Task: estimate the r²SCAN on HSE06 geometries result for the H–Hf complex (H_i–Hf_Al) in alpha-alumina (charge +1, spin 1/2, about C1 symmetry, nucleus: O with 3 Al at 1.86 to 1.99 Å, 1 Hf at 2.00 Å and 1 H at 2.10 Å, 2.1 Å from the atom with the most spin, mean of 2 alike) (remark: this charge is never the stable one; in a test radical the isotropic part was over 25% off the all-electron value).
Answer: isotropic ¹⁷O HFCC -11.9 MHz and ¹⁷O anisotropic HFCC A_aniso (A∥ = A_iso + 2A_aniso) -7.85 MHz

Q: What does r²SCAN on HSE06 geometries give for the N–Si complex (N_i–Si_Hf) in m-hafnium oxide (charge +2, spin 1/2, about C1 symmetry, nucleus: O with 1 Si at 1.64 Å and 2 Hf at 2.08 to 2.15 Å, 2.68 Å from the atom with the most spin) (remark: in a test radical the isotropic part was over 25% off the all-electron value)?
A: The isotropic ¹⁷O HFCC is -4.46 MHz and the ¹⁷O anisotropic HFCC A_aniso (A∥ = A_iso + 2A_aniso) is -2.78 MHz.